DFT results

4H-SiC, oxygen interstitial defect complexed with a fluorine interstitial defect, 4H polytype, charge +1, Cs symmetry, local vibrational mode: the only one, mainly a stretch of C-O / r2SCAN / change in harmonic vibrational frequency upon ¹⁸O labeling of the ¹⁶O atom of the defect -27.9 1/cm / ¹²C→¹³C isotope shift of the harmonic frequency for one C atom 1.39 Å from the defect's O -23.2 1/cm
monoclinic HfO2 (P21/c), interstitial N next to interstitial N, charge +4, Ci symmetry, local vibrational mode: the 5th highest of 5, shared by the defect's N and N / r2SCAN (remark: its lab check passed, but had no case like this; may lie within the host's longitudinal optical band) / change in harmonic vibrational wavenumber upon ¹⁵N labeling of both ¹⁴N atoms in the defect -23.1 1/cm